We ran HSE06 ΔSCF on r2SCAN+rVV10 geometries on a C atom (in C5H7O2; bonded to O and 2 C; one of 2 alike) of reacted acetylacetone (enol) (split into C5H7O2 (on Hf) and H (on O)) on hydroxylated monoclinic HfO2(-111), with 2.3 terminal OH and 2.3 bridging OH per nm² (coverage 0.76 per nm²) (remark: not checked against measurements; other products may be lower; less sure, as electrons probably drifted into a level that the hole pulls down) and found that its core-level C 1s binding-energy shift relative to C bonded to O and 2 C in gaseous Hacac, C-O 1.25 Å, C-C 1.43 to 1.50 Å is -0.59 eV.
We ran HSE06 ΔSCF on r2SCAN+rVV10 geometries on a C atom (in C6H16N2Zr; bonded to 3 H and N; one of 2 alike) of the adsorbed product of the step O-H* + O-Zr(NEtMe)3* → (O)2Zr(NEtMe)2* + HNEtMe (earlier: Zr(NEtMe)4 binds at O-H and loses NEtMe as HNEtMe) on a-SiO₂ (4.1 OH/nm²) (coverage 0.69 per nm²) (remark: not checked against measurements; one small patch, and a learned potential made the glass; the surface is metastable, as it has a lower form; the product may have lower forms) and found that its C 1s chemical shift relative to C bonded to 3 H and N in gaseous tetrakis(ethylmethylamido)zirconium, averaged over 4 such atoms is 0.02 eV.